Calculated properties

formula  case  theory  remark  shortest distance from the molecule's O to an inhibitor's H [Å]  height of the precursor's Mo above the undisturbed layer's top heavy atom [Å]  net Bader charge of the adsorbed molecule [e]
TiN(100) (clean surface)  tricarbonyl(cycloheptatriene)molybdenum adsorbed on a full inhibitor layer of butanal (bound by butanal → C4H7O* + ½ H2; 5.6 per nm²), supercell area of 1.78 nm²  r2SCAN+rVV10  its electronic state is in doubt  2.45  1.4  -0.02